[HSE] interstitial O near the interface of SiO2 on Si3N4, 0.5 Å into the amorphous Si3N4 from interface 1, bonded to 2 Si at charge +1, bonded to 2 Si at charge -2 (remark: one site in one model; shallow levels aren't counted; the defect moves or rebonds away from this site; its depth differs with its charge): stable charge state q at EF = EV (amorphous Si3N4) = 1 e, thermodynamically stable charge state for EF at the a-Si3N4 CBM = -2 e